Simulation summary

- tetragonal Zn₂TeSe [P-4m2]: PBEsol density 5.588 g/cm^3, average nearest-neighbour interatomic distance 2.505 Å, average bond length from Te to its 4 closest atoms 2.598 Å, average bond length from Se to its 4 closest atoms 2.474 Å